Simulation summary

| compound | space group | system | functional | result |
|---|---|---|---|---|
| Co(001) surface | Fd-3m | thickness t = 7.6 Å | DFT (LDA) | magnetic moment 1.72 μB per atom |
| CdCl2 | R-3m | sheet, 1-layer-thick film | PBE+D3(BJ) | cleavage energy 0.19 J/m² |